Computed values

According to r2SCAN, FeAl2 (Fmmm) (remark: doubtful) has a net magnetization of 0.00 μB per atom.